MACE-MPA-0 (machine-learned potential) gives B1 zinc(II) selenide an E − EZB of 294.6 meV atom⁻¹.